DFT results

With PBEsol, we obtain for a neutral Sc monovacancy (VSc) in ScMnAlS4 (Imma, #74) (28 atoms per supercell) an electronic density of states near the Fermi level (within about 0.4 eV) of 0.306 states/eV per atom, a net spin magnetisation per cell of 0.008 Bohr magnetons and a highest spin moment of any atom of 3.660 Bohr magnetons.

Calculations on Fe at the Pd position (FePd) (site 2 of 3) in PdSe (P42/m, #84) (sublattice concentration 1/16) with PBEsol yield an electronic density of states near the Fermi level (within about 0.4 eV) of 0.314 states/eV per atom, a spin polarisation near the Fermi level of -34.09 %, a net spin magnetisation per cell of 2.422 Bohr magnetons and a highest spin moment of any atom of 2.373 Bohr magnetons.

Calculations on FeRhNi2 (P4/mmm) with PBEsol yield an electronic density of states near the Fermi level (within about 0.4 eV) of 1.003 states/eV per atom, a spin polarisation near the Fermi level of -13.84 %, a Voigt–Reuss–Hill shear modulus of 110.0 GPa, a modulus of elasticity (Hill average) of 284.8 GPa, a C11 of 313.5 GPa and a C12 of 201.8 GPa.

With r²SCAN, we obtain for a neutral Sc interstitial (Sc_i) in Sc5CSe4 (I4/m, #87) (30 atoms per supercell) an electronic density of states near the Fermi level (within about 0.4 eV) of 0.463 states/eV per atom.

Calculations on Lu at the Sc position (LuSc) in Sc3O (R-3c, #167) (sublattice concentration 1/24) with r²SCAN yield an electronic density of states near the Fermi level (within about 0.4 eV) of 1.015 states/eV per atom.

With r2SCAN-L, we obtain for neutral H in an interstitial position (H_i) in Mg8AuAl2 (Immm, #71) (44 atoms per supercell) an electronic density of states near the Fermi level (within about 0.4 eV) of 0.338 states/eV per atom.

With r2SCAN+SOC, we obtain for a neutral Ti-on-W antisite (next to 4 Ta, 3 Ti and 1 W) in TiTaW2 (P-3m1) (36-atom cell) an electronic density of states near the Fermi level (within about 0.4 eV) of 1.015 states/eV per atom.

With r2SCAN+D3(BJ)-ATM, we obtain for Pd substituting for Al in NiAs-type AlP (P63/mmc) (1 in 24) an electronic density of states near the Fermi level (within about 0.4 eV) of 0.141 states/eV per atom.

With HSE06, we obtain for La2Rh4InSn3 (P-4m2, #115) an electronic density of states near the Fermi level (within about 0.4 eV) of 0.531 states/eV per atom.

Calculations on Rb2Au6SnSi (R3m) with LDA yield an electronic density of states near the Fermi level (within about 0.4 eV) of 0.205 states/eV per atom.

Calculations on a neutral Cu interstitial in BaCuSnSb (P21/m) (32-atom cell) with BEEF-vdW yield an electronic density of states near the Fermi level (within about 0.4 eV) of 0.404 states/eV per atom.

Calculations on Pb substituting for Pt (11-fold site) in Pt2Si (P31m) (1 in 18) with r²SCAN yield an electronic density of states near the Fermi level (within about 0.4 eV) of 0.208 states/eV per atom.